DFT results

a single Ir adatom at a B step (with a triangular microfacet), with Al in every second site of its edge, of Ir(111)
functional: RPBE
remark: the same calculation in r2SCAN+rVV10 missed its lab check on barriers; the adatom is metastable, as it's lower once it enters or rearranges the surface; the added element's arrangement is assumed
E_a for hopping on the upper terrace: 0.304 eV
barrier to adatom hopping along the ascending step edge, on the lower terrace side: 0.782 eV
step-descent barrier by hopping, from the upper step edge: 0.707 eV
step-edge (Ehrlich–Schwoebel) barrier for interlayer hopping, descent saddle minus terrace saddle: -0.118 eV
exchange barrier for interlayer transport down the step, measured from the upper-edge site: 0.198 eV
Schwoebel barrier for exchange at the step edge (descent saddle less terrace saddle): -0.627 eV

isolated Cu adatom at an Ag-alloyed close-packed step edge on Cu(100) (Ag in alternate edge sites)
functional: r2SCAN+rVV10
remark: this method missed its lab check on barriers; the adatom is metastable, as it's lower once it enters or rearranges the surface; the added element's arrangement is assumed
E_a for hopping on the upper terrace: 0.623 eV
barrier to adatom hopping along the ascending step edge, on the lower terrace side: 0.492 eV
step-descent barrier by hopping, from the upper step edge: 0.907 eV
step-edge (Ehrlich–Schwoebel) barrier for interlayer hopping, descent saddle minus terrace saddle: 0.468 eV
exchange barrier for interlayer transport down the step, measured from the upper-edge site: 0.272 eV
Schwoebel barrier for exchange at the step edge (descent saddle less terrace saddle): -0.167 eV

single Rh adatom at an Al-substituted B-type step of Rh(111), with every second edge atom replaced by Al
functional: r2SCAN+rVV10
remark: this method missed its lab check on barriers; the adatom is metastable, as it's lower once it enters or rearranges the surface; the slab's magnetism may be an artefact; the added element's arrangement is assumed
E_a for hopping on the upper terrace: 0.178 eV
barrier to adatom hopping along the ascending step edge, on the lower terrace side: 0.621 eV
step-descent barrier by hopping, from the upper step edge: 0.820 eV
step-edge (Ehrlich–Schwoebel) barrier for interlayer hopping, descent saddle minus terrace saddle: 0.406 eV
exchange barrier for interlayer transport down the step, measured from the upper-edge site: 0.128 eV
Schwoebel barrier for exchange at the step edge (descent saddle less terrace saddle): -0.286 eV

a single Ru adatom at an A step (with a square microfacet), with Cu in every third site of its edge, of Ru(0001)
functional: r2SCAN+rVV10
remark: this method missed its lab check on barriers; the program warned about an electronic state; the slab's magnetism may be an artefact; the added element's arrangement is assumed
E_a for hopping on the upper terrace: 0.663 eV
step-edge (Ehrlich–Schwoebel) barrier for interlayer hopping, descent saddle minus terrace saddle: 0.580 eV
Schwoebel barrier for exchange at the step edge (descent saddle less terrace saddle): 0.138 eV

isolated Mo adatom at an Zn-alloyed close-packed step edge on Mo(110) (Zn in alternate edge sites)
functional: RPBE
remark: the same calculation in r2SCAN+rVV10 missed its lab check on barriers; the adatom is metastable, as it's lower once it enters or rearranges the surface; the added element's arrangement is assumed
E_a for hopping on the upper terrace: 0.572 eV
barrier to adatom hopping along the ascending step edge, on the lower terrace side: 0.700 eV
step-descent barrier by hopping, from the upper step edge: 2.019 eV
step-edge (Ehrlich–Schwoebel) barrier for interlayer hopping, descent saddle minus terrace saddle: 1.899 eV
exchange barrier for interlayer transport down the step, measured from the upper-edge site: 0.561 eV
Schwoebel barrier for exchange at the step edge (descent saddle less terrace saddle): 0.440 eV